Computed values

| crystal | symmetry | system | method | remark | result |
|---|---|---|---|---|---|
| AuBiOTe | P4/nmm | (001) slab, half a plane of Au termination above Te, from the bulk band edges | r2SCAN | - | E_vac − E_CBM 4.85 eV |
| BaHI3O9 | P21/c | K incorporated on the Ba sublattice (K_Ba) | r²SCAN with HSE06 band edges | - | zero-phonon line for electron capture in charge state 0 3.60 eV; lattice relaxation energy for electron capture by the 0 charge state 1.56 eV; mean phonon energy ħω for electron capture at q = 0 47 meV; lower-bound estimate of the Huang–Rhys parameter S for electron trapping in charge state 0 33.1; classical barrier for nonradiative electron capture in the 0 charge state 0.66 eV; PL peak position for radiative electron capture by the 0 charge state 2.04 eV |
| pre-perovskite PbTiO3 | I4/m | interstitial Pb | r²SCAN with HSE06 band edges | further charges may be stable | free-to-bound emission linewidth at 300 K (hole capture in charge state +1) 0.38 eV |
| PuI2 | P63mc | - | r²SCAN+rVV10 | - | formation energy -1.38 eV/atom |
| beta-Ga2O3 | C2/m | interstitial Li, in the growth that favours it most | r²SCAN with HSE06 band edges | - | defect formation energy of the +1 charge state for EF at the valence band edge -1.48 eV; defect formation energy of the 0 charge state for EF at the valence band edge 2.67 eV |
| AgSr6N | C2/m | - | r²SCAN+rVV10 | - | magnetic moment at the N site 0.04 Bohr magnetons |
| zinc blende GaP | F-43m | defect pair of N incorporated on the P sublattice and a Ga vacancy defect (N_P–v_Ga) | HSE06 | N_P–v_Ga can rearrange into a lower defect; v_Ga can rearrange into a lower defect | binding energy (Fermi level at the valence band maximum, positive means attraction) 0.05 eV; binding energy (Fermi level in the middle of the gap, positive means attraction) 0.51 eV; binding energy (Fermi level at the conduction band minimum, positive means attraction) 0.51 eV; binding energy (neutral defects, positive means attraction) 0.05 eV |
| chalcostibite CuSbS2 | - | Sb-on-Cu antisite (Sb_Cu), at the allowed chemical potentials that minimize its formation energy | r²SCAN+rVV10 with HSE06 band edges | further charges may be stable | defect formation energy of the +2 charge state for EF at the valence band edge 0.60 eV; defect formation energy of the +1 charge state for EF at the valence band edge 1.71 eV; defect formation energy of the 0 charge state for EF at the valence band edge 2.63 eV |
| t-ZrO2 | - | Si incorporated on the Zr sublattice (Si_Zr) | HSE06 | - | (4+/3+) thermodynamic transition level above the valence band edge 1.30 eV; (4+/3+) thermodynamic transition level below the conduction band edge 4.41 eV |
| VMgCuO4 | Cmcm | (010) slab, 2 O termination above Cu | r2SCAN | - | tensile surface stress τ averaged over in-plane directions 1.5 N/m |
| GaCd2AgTe4 | I-42m | (001) slab, half a plane of Cd termination above 2 Te, from the bulk band edges | r²SCAN+rVV10 | - | ionization potential (IP) 5.10 eV |
| C22H18CuLu2N2O18 | P-1 | (01-2) slab, 2 H termination above H (out of HO), half a plane of C, O (out of HO), O and C3H, from the bulk band edges | HSE06 | - | E_vac − E_CBM 2.74 eV |